formula, symmetry, method, remark, average volume per atom [A^3/atom]
LaAuGa₂, No. 63, r2SCAN+SOC, -, 20.9
Ca₂Ag₂AlGa₅, No. 38, PBEsol, -, 19.8
TaNbVWTe₈, No. 8, r2SCAN+rVV10, -, 26.8
Sr₄CdInSnSi, No. 8, r2SCAN, -, 33.8
La₅As₄Bi, No. 139, r2SCAN, -, 31.2
La₃NTeSe, No. 11, r2SCAN, -, 30.9
KRhSeS, C2/m, r2SCAN, -, 21.6
Mn₄Co₅Cu₃Al₄, No. 215, MACE-MPA-0 (machine-learned potential), -, 12.2
Li3TeF, Pm-3m, HSE06, -, 14.6
SrPd₄Si₂, No. 136, PBEsol, -, 16.6
Cu2ReCo3Si3, Amm2, MACE-MPA-0 (machine-learned potential), doubtful: it relaxed to a cell whose proportions differ from the given one's by over 8%, 11.6
MgZr4Rh5, P4/mmm, PBEsol, -, 16.8
SrRhGe₃, No. 107, PBEsol, -, 19.7
TiSn₄S₅Se₅, No. 8, r2SCAN+D3(BJ), -, 24.1
CdMg₃S₃Se, No. 38, r2SCAN, -, 24.1
Cu₃PtCo₄O₈, No. 166, PET-OMAD-S (machine-learned potential), -, 9.7